Simulation summary

crystal; symmetry; method; remark; second-order nonlinear coefficient d11 [pm/V]; second-order nonlinear coefficient d33 [pm/V]; second-order nonlinear coefficient d13 [pm/V]; second-order nonlinear coefficient d12 [pm/V]; second-order nonlinear coefficient d32 [pm/V]; second-order nonlinear coefficient d31 [pm/V]
AgCdAlTe₃; No. 8; r2SCAN; signs depend on the cell's orientation; 80.9; -57.3; -42.9; -24.7; 17.2; -17.2